First-principles data

We ran r²SCAN on orthorhombic CaPt5Si3 (calcium platinum silicide) in Cmcm and found that its V/N is 17.1 Å³/atom.